DFT results

With LDA, we obtain for PbOS (P4/nmm, no. 129) (using the MoOS cell parameters) a N(E) within ~0.2 eV of EF of 0.537 states/eV per atom. With GLLB-SC, we obtain for ordered In0.5Ga0.5N (P3m1, no. 156) (+1% [0001] uniaxial strain, lateral dimensions fixed) a directionally averaged hole effective mass (harmonic mean) of 0.347 m_0. Calculations on Pb2LaNbO6 (C2/m, no. 12) with PBE (remark: doubtful) yield a directionally averaged hole effective mass (harmonic mean) of 0.885 m_0. Calculations on NbNCl (Pmn2_1, no. 31) with r²SCAN yield a computed Eg of 0.00 eV.